First-principles data

According to ωB97X-D3(BJ), gaseous SnH(vinyl)⁻ (doublet, anion of: hydrido(vinyl)tin) has a zero-point energy of 1.236 eV, a lowest harmonic wavenumber of 124 cm-1 and a highest harmonic wavenumber of 3140 cm-1.